{"formula": "zinc-blende gallium phosphide", "sg": "#216", "case": "Pᵢ center, M_tot = 0 μ_B at q = +1, M_tot = 1 μ_B at q = 0, metastable state at q = 0", "xc": "DD-r2SCAN", "remark": "such values missed their lab check", "lattice relaxation energy in charge state +1, starting from the relaxed structure of charge state 0 [eV]": 0.60, "Huang–Rhys factor S for relaxation in charge state +1 from the geometry of charge state 0": 41, "ħω_eff, charge state q = +1, along the +1/0 configuration coordinate [meV]": 14, "lattice relaxation energy in charge state 0, starting from the relaxed structure of charge state +1 [eV]": 0.32, "Huang–Rhys factor S for relaxation in charge state 0 from the geometry of charge state +1": 22, "ħω_eff, charge state q = 0, along the +1/0 configuration coordinate [meV]": 14}
{"formula": "tetragonal strontium titanate", "case": "Ru(Ti) center, total magnetic moment 3 μB for q = +1 and 2 μB for q = 0", "xc": "HSE06", "remark": "depends on the cell's size; may include a distortion of the host itself; such values missed their lab check", "lattice relaxation energy in charge state +1, starting from the relaxed structure of charge state 0 [eV]": 0.88, "Huang–Rhys factor S for relaxation in charge state +1 from the geometry of charge state 0": 15, "ħω_eff, charge state q = +1, along the +1/0 configuration coordinate [meV]": 47, "lattice relaxation energy in charge state 0, starting from the relaxed structure of charge state +1 [eV]": 0.89, "Huang–Rhys factor S for relaxation in charge state 0 from the geometry of charge state +1": 15, "ħω_eff, charge state q = 0, along the +1/0 configuration coordinate [meV]": 50}
{"formula": "hexagonal lanthanum oxide", "case": "N(O) center, total magnetic moment 1 μB for q = 0 and 0 μB for q = -1", "xc": "HISS", "remark": "such values missed their lab check", "lattice relaxation energy in charge state 0, starting from the relaxed structure of charge state -1 [eV]": 0.92, "Huang–Rhys factor S for relaxation in charge state 0 from the geometry of charge state -1": 29, "ħω_eff, charge state q = 0, along the 0/-1 configuration coordinate [meV]": 25, "lattice relaxation energy in charge state -1, starting from the relaxed structure of charge state 0 [eV]": 0.93, "Huang–Rhys factor S for relaxation in charge state -1 from the geometry of charge state 0": 29, "ħω_eff, charge state q = -1, along the 0/-1 configuration coordinate [meV]": 25}
{"formula": "zinc-blende GeSi", "sg": "F-43m", "case": "Pt on Si's site", "xc": "DD-RSH-CAM", "remark": "unreliable, as a larger cell changes the relaxation energy greatly", "relaxation energy for hole capture in charge state -1 [eV]": 0.12}